AgCuAl (P3m1, #156), (11-20) slab, film thickness 5.6 Å by RPBE -> N(E) within ~0.2 eV of EF 0.382 states/eV per atom